With r²SCAN+rVV10, we obtain for FeI3 (C2/m) a net magnetization of 1.25 μ_B/atom.